DFT results

At the r2SCAN meta-GGA level, BeTe (F-43m) ([100] tensile deformation with full transverse and shear relaxation) (remark: this method missed its lab check; in r2SCAN an instability sets in before the peak) shows an ideal tensile strength (first maximum of the true stress) of 25.5 GPa and a theoretical strength as a fraction of the modulus of elasticity E of 0.319.